{"formula": "rhombohedral Sn₂Pd₅Mn₃(0001) surface", "sg": "R3̄m", "xc": "r2SCAN meta-GGA", "surface energy γ [J m-2]": 1.36}
{"formula": "cubic MoNb₂Hf(331) surface", "sg": "F4̄3m", "xc": "r2SCAN meta-GGA", "surface energy γ [J m-2]": 2.35}
{"formula": "Y2Si2O7", "sg": "P21/c", "case": "(102) surface", "xc": "r2SCAN meta-GGA", "surface energy γ [J m-2]": 1.18}
{"formula": "hexagonal GaTi₄N₂(0001) surface", "sg": "P6₃/mmc", "xc": "r2SCAN meta-GGA", "surface energy γ [J m-2]": 2.42}
{"formula": "orthorhombic SbAsSe₃(102) surface", "sg": "Pnma", "xc": "r2SCAN+D4", "surface energy γ [J m-2]": 0.22}
{"formula": "monoclinic WZr₂O₆(111̄) surface", "sg": "C2/m", "xc": "r2SCAN+U+rVV10", "surface energy γ [J m-2]": 1.25}
{"formula": "cubic GaNbOs₂(331) surface", "sg": "Fm3̄m", "xc": "r2SCAN meta-GGA", "surface energy γ [J m-2]": 2.88}
{"formula": "Y16Mo15O44(AsO4)", "sg": "P-1", "case": "(1-10) surface", "xc": "r2SCAN+U", "surface energy γ [J m-2]": 1.50}
{"formula": "cubic InMnPd₂(111) surface", "sg": "Fm3̄m", "xc": "r2SCAN meta-GGA", "surface energy γ [J m-2]": 1.40}
{"formula": "Zr3Pt4Sb4", "sg": "I-42m", "case": "(101) surface", "xc": "r2SCAN meta-GGA", "remark": "may be polar", "surface energy γ [J m-2]": 1.42}
{"formula": "LiAg7Mg16Ga8Te32", "sg": "I-42m", "case": "(101) surface", "xc": "r2SCAN meta-GGA", "surface energy γ [J m-2]": 0.40}
{"formula": "orthorhombic LiSH(210) surface", "sg": "Pcca", "xc": "r2SCAN+rVV10", "surface energy γ [J m-2]": 0.29}
{"formula": "hexagonal Co₁₇Zr₂(101̄1) surface", "sg": "P6₃/mmc", "xc": "r2SCAN meta-GGA", "surface energy γ [J m-2]": 2.44}
{"formula": "CaHgCd2", "sg": "Cmcm", "case": "(021) surface", "xc": "r2SCAN meta-GGA", "surface energy γ [J m-2]": 0.67}
{"formula": "Ca3Ag3Zn8", "sg": "Immm", "case": "(011) surface", "xc": "r2SCAN+rVV10", "surface energy γ [J m-2]": 1.12}
{"formula": "monoclinic EuCsAsTe₃(111) surface", "sg": "P2₁/c", "xc": "r2SCAN+rVV10", "surface energy γ [J m-2]": 0.31}